Calculated properties

| Crystal | Case | Theory | Remark | Excess s-electron population in the atomic sphere over that of the same atom in the absence of the defect |
|---|---|---|---|---|
| low-density amorphous InGaZnO$_4$ (4.75 g/cm³) | Ga atom (with a share of the trapped electrons; neighbours O at 1.85, 1.88 and 2.02 Å; nearest metal In at 2.88 Å; 1.4 Å from the defect) at an O vacancy (charge 0; the missing O was bonded to 2 In and 1 Ga; nearest metals Ga at 1.4 Å, In at 1.7 Å, In at 2.3 Å, Ga at 3.3 Å and Zn at 3.8 Å) | r2SCAN | a learned potential made the glass | 0.08 |
| amorphous multicomponent oxide with In, Ga and Zn cations in a mole ratio of 1:3:2 | Ga atom (with a share of the trapped electrons; neighbours O at 1.90, 1.92 and 1.93 Å; nearest metal Ga at 2.57 Å; 1.55 Å from the defect) at an O vacancy (charge 0; the missing O was bonded to 2 Ga and 1 Zn; nearest metals Ga at 1.5 Å, Ga at 1.8 Å, Zn at 2.7 Å, Ga at 3.4 Å and Zn at 3.5 Å) | r2SCAN | a learned potential made the glass | 0.07 |
| a-Ga-Zn-O (cation ratio Ga:Zn = 1:1) | Ga atom (with a share of the trapped electrons; neighbours O at 1.83, 1.90 and 1.95 Å; nearest metal Ga at 2.38 Å; 2.29 Å from the defect) at an O vacancy holding one H (charge -1; as H on metal; the missing O was bonded to 3 Ga; nearest metals Ga at 1.8 Å, Ga at 1.9 Å, Ga at 2.3 Å, Zn at 3.1 Å and Zn at 3.2 Å) | r2SCAN | a learned potential made the glass; metals trap two of the electrons, and in HSE06 such forms are almost never as stable as charge +1 | 0.08 |
| amorphous In-Ga-Zn oxide (In:Ga:Zn = 2:1:2) | Ga atom (with a share of the trapped electrons; neighbours O at 1.90, 1.94 and 1.97 Å; nearest metal In at 2.75 Å; 1.58 Å from the defect) at an O vacancy (charge 0; the missing O was bonded to 3 In and 1 Ga; nearest metals Ga at 1.6 Å, In at 1.9 Å, In at 2.4 Å, In at 2.4 Å and Ga at 3.5 Å) | r2SCAN | a learned potential made the glass | 0.11 |
| amorphous multicomponent oxide with In, Ga and Zn cations in a mole ratio of 2:1:1 | Ga atom (with a share of the trapped electrons; neighbours O at 1.84, 1.86 and 1.94 Å; nearest metal Ga at 2.47 Å; 2.68 Å from the defect) at an O vacancy holding one H (charge -1; as H on metal; the missing O was bonded to 1 In, 1 Ga and 2 Zn; nearest metals In at 1.8 Å, Zn at 2.0 Å, Zn at 2.3 Å, Ga at 2.7 Å and Ga at 3.5 Å) | r2SCAN | a learned potential made the glass; it may ionize in a larger cell; metals trap two of the electrons, and in HSE06 such forms are almost never as stable as charge +1 | 0.11 |
| a-In-Ga-O (cation ratio In:Ga = 2:1) | In atom (with a share of the trapped electrons; neighbours O at 2.14, 2.16, 2.23 and 2.24 Å; nearest metal In at 2.90 Å; 1.81 Å from the defect) at an O vacancy (charge 0; the missing O was bonded to 2 In and 1 Ga; nearest metals In at 1.5 Å, In at 1.8 Å, Ga at 1.9 Å, Ga at 3.5 Å and In at 3.6 Å) | r2SCAN | a learned potential made the glass | 0.11 |
| amorphous multicomponent oxide with In, Ga and Zn cations in a mole ratio of 1:3:6 | Zn atom (with a share of the trapped electrons; neighbours O at 1.95, 1.96 and 2.37 Å; nearest metal Zn at 2.58 Å; 3.72 Å from the defect) at an O vacancy holding one H (charge -1; as H on metal; the missing O was bonded to 2 Ga and 2 Zn; nearest metals Ga at 1.8 Å, Ga at 2.2 Å, Zn at 2.4 Å, Zn at 2.6 Å and Zn at 2.9 Å) | r2SCAN | a learned potential made the glass; metals trap two of the electrons, and in HSE06 such forms are almost never as stable as charge +1 | 0.07 |